Calculated properties

Formula  Theory  Remark  Result
film of SiS2(100) (Ibam) on ZnSnF6(01-12) (R-3)  r2SCAN+rVV10  -  work of separation (WoS) 0.15 J/m2; minimum distance across the interface d_min 2.86 angstrom; interfacial dipole -0.59 eV
Zr2Rh on InGaP2(110)  r2SCAN  -  specific interfacial energy -0.46 J/m2
Nb3Sn(110) (Pm-3n) on FeAs2(010) (Pnnm)  r2SCAN+rVV10 with HSE06 band edges  this method failed a lab check: a barrier's change between two metals on one substrate  n-type Schottky barrier 0.40 eV; p-type Schottky barrier 0.93 eV
Cr2AlC(0001) (P63/mmc) on LaRhO3(110) (Pnma)  r2SCAN+rVV10 with HSE06 band edges  this method failed a lab check: a barrier's change between two metals on one substrate  n-type Schottky barrier 0.95 eV; p-type Schottky barrier 1.20 eV
Bi(0001) on SrMoO4(001) (scheelite structure)  r2SCAN+rVV10  -  interface spacing 2.79 angstrom
β-Ga2O3/β-(Al0.375Ga0.625)2O3 heterostructure on β-AlGaO3(001)  a dielectric-dependent hybrid+SOC  -  conduction band offset of the second layer with respect to the first layer 0.709 eV; computed band gap Eg of the first layer 5.256 eV; computed band gap Eg of the second layer 5.994 eV
In0.1875Ga0.8125As/In0.1875Ga0.8125As0.875Sb0.125 on In0.1875Ga0.8125As(001)  HSE06+SOC  -  conduction band offset of the second layer with respect to the first layer 0.024 eV; valence band offset of the first layer with respect to the second layer -0.194 eV; computed band gap Eg of the first layer 0.981 eV; computed band gap Eg of the second layer 0.810 eV
Zr3Co–GaN(0001) interface  r2SCAN  -  specific interfacial energy -1.24 J/m2
SrCO3(001) (Pnma)/SnWO4(100) (Pnna) heterojunction  r2SCAN+rVV10 with HSE06 band edges  -  valence band offset of the film with respect to the substrate -1.51 eV; conduction band offset of the film with respect to the substrate 3.12 eV
film of BaAg2(011) (Imma) on Zr2InN(0001) (P63/mmc)  r2SCAN+rVV10  -  work of separation (WoS) 1.96 J/m2; minimum distance across the interface d_min 2.82 angstrom; CPD -2.27 eV
film of ZrNi3(0001) (P63/mmc) on NdPt2(111) (Fd-3m)  r2SCAN+rVV10  -  work of separation (WoS) 3.64 J/m2; minimum distance across the interface d_min 2.56 angstrom; CPD 0.62 eV
TaN(11-20) (P-6m2) on SrZnO2(001) (Pnma)  r2SCAN+rVV10 with HSE06 band edges  this method failed a lab check: a barrier's change between two metals on one substrate  n-type Schottky barrier 0.61 eV; p-type Schottky barrier 3.25 eV